Simulation summary

## Mg2Sn2As3P (C2), Fe interstitial (Fe_i)
r2SCAN+rVV10 results
remark: may include the filling of a band
binding energy of one added Fe atom: -2.35 eV

## La3Ni4P4O2 (I4/mmm), Fe interstitial (Fe_i)
DFT-r2SCAN results
binding energy of one added Fe atom: -2.84 eV
volume that one added Fe atom takes up: 18.0 Å³
change of the cell's net moment with one Fe atom added: 0.64 μB